Computed values

We ran r2SCAN+rVV10//rev-vdW-DF2 on the reaction RuO(dmbd)* → Ru(dmbd)* + O* on Ru(10-15) (dmbd: 2,3-dimethylbutadiene) (remark: the same calculation in rev-vdW-DF2 missed its lab check; the barrier may be too low, as DFT didn't follow the whole path) and found that its activation energy from the adsorbed reactant is 0.46 eV.